Calculated properties

According to r²SCAN, an O atom (bonded to 1 In and 2 Zn; 3.59 Å from the defect) at an O vacancy (charge +2; the missing O was bonded to 3 In and 1 Zn; nearest metals Zn at 2.1 Å, In at 2.4 Å, In at 2.5 Å, In at 3.0 Å and Zn at 3.7 Å) in amorphous indium zinc oxide with an atomic In:Zn ratio of 2:1 (remark: such values missed their lab check; a learned potential made the glass; includes a lasting rearrangement of the glass) has a quadrupole coupling C_Q of ¹⁷O of 4.74 MHz and a field-gradient asymmetry η of 0.52.
At the HSE06-D3(BJ)//r2SCAN+rVV10 level, the reaction Zr* + 4 F* + 4 SiBr4(g) → Zr vacancy + ZrBr4(g) + 4 SiFBr3(g) at a top Zr atom (originally bonded to 6 F; already out on the surface, 6.4 Å from its lattice site) on ZrO<sub>2</sub>(-111) (monoclinic, fluorinated surface, 18.0 F/nm²) (1.33 nm² cell of a rebuilt version of the surface) (remark: r2SCAN+rVV10 missed its lab check on which materials etch; the surface has many rebuilt forms, and lower ones may exist; the surface is metastable, as it has a lower form) shows an overall reaction energy per atom removed of 1.25 eV.